Calculated properties

Crystal & Symmetry & Theory & Result \\
\hline
Sc$_{7}$Ru$_{3}$ & C2/m, No. 12 & DFT (r2SCAN) & interband contribution to ε$_{2}$ at 0.5 eV 54; interband contribution to ε$_{2}$ at 0.75 eV 34; interband contribution to ε$_{2}$ at 1 eV 26; interband contribution to ε$_{2}$ at 1.25 eV 27; interband contribution to ε$_{2}$ at 1.5 eV 29; interband contribution to ε$_{2}$ at 2 eV 28 \\
Ti4MnAl3 & P4/mmm & DFT (r2SCAN) & interband contribution to ε$_{2}$ at 3 eV 19; interband contribution to ε$_{2}$ at 5 eV 7.5 \\
In$_{3}$BiSe & P2$_{1}$/m, No. 11 & r²SCAN+rVV10 & interband contribution to ε$_{2}$ at 0.5 eV 9.9; interband contribution to ε$_{2}$ at 0.75 eV 12; interband contribution to ε$_{2}$ at 1 eV 23; interband contribution to ε$_{2}$ at 1.25 eV 22; interband contribution to ε$_{2}$ at 1.5 eV 24; interband contribution to ε$_{2}$ at 2 eV 26 \\
Ti$_{5}$Fe$_{4}$Ga & P4/mmm, No. 123 & DFT (r2SCAN) & interband contribution to ε$_{2}$ at 3 eV 19; interband contribution to ε$_{2}$ at 5 eV 8.9 \\
Ru$_{2}$Zn$_{3}$ & P4$_{1}$32, No. 213 & DFT (r2SCAN) & interband contribution to ε$_{2}$ at 3 eV 19; interband contribution to ε$_{2}$ at 5 eV 12 \\
YScZr2N4 & Imma & DFT (r2SCAN) & interband contribution to ε$_{2}$ at 3 eV 2.2; interband contribution to ε$_{2}$ at 5 eV 5.1 \\
Ni$_{3}$Te$_{2}$ & P2$_{1}$/m, No. 11 & DFT (r2SCAN) & interband contribution to ε$_{2}$ at 0.5 eV 81; interband contribution to ε$_{2}$ at 0.75 eV 42; interband contribution to ε$_{2}$ at 1 eV 31; interband contribution to ε$_{2}$ at 1.25 eV 24; interband contribution to ε$_{2}$ at 1.5 eV 21; interband contribution to ε$_{2}$ at 2 eV 9.9 \\
Sc$_{2}$RuAl & Fm$\bar{3}$m, No. 225 & DFT (r2SCAN) & interband contribution to ε$_{2}$ at 0.5 eV 24; interband contribution to ε$_{2}$ at 0.75 eV 25; interband contribution to ε$_{2}$ at 1 eV 25; interband contribution to ε$_{2}$ at 1.25 eV 23; interband contribution to ε$_{2}$ at 1.5 eV 14; interband contribution to ε$_{2}$ at 2 eV 15 \\
SrMn2C2 & I4/mmm & DFT (r2SCAN) & interband contribution to ε$_{2}$ at 3 eV 6.0; interband contribution to ε$_{2}$ at 5 eV 8.0 \\
Mg6PtGa & I4/mmm & DFT (r2SCAN) & interband contribution to ε$_{2}$ at 3 eV 6.7; interband contribution to ε$_{2}$ at 5 eV 2.4 \\
HfNi$_{15}$Sn$_{4}$ & P4/mmm, No. 123 & DFT (r2SCAN) & interband contribution to ε$_{2}$ at 3 eV 11; interband contribution to ε$_{2}$ at 5 eV 9.1 \\
MgNbRuRh & F-43m & DFT (r2SCAN) & interband contribution to ε$_{2}$ at 0.5 eV 56; interband contribution to ε$_{2}$ at 0.75 eV 52; interband contribution to ε$_{2}$ at 1 eV 41; interband contribution to ε$_{2}$ at 1.25 eV 34; interband contribution to ε$_{2}$ at 1.5 eV 32; interband contribution to ε$_{2}$ at 2 eV 21 \\